Computed values

CrZn (P4/mmm) | optB88-vdW (remark: not the ground state; doubtful) | density of states within about 0.2 eV of the Fermi energy: 0.717 states/eV per atom | average Fermi velocity: 3.551 10⁵ m/s
D022-type trinickel aluminide | MS1 (remark: doubtful: the average over energy may be far from the value at the Fermi level itself, and can even change the other way) | density of states within about 0.2 eV of the Fermi energy: 1.375 states/eV per atom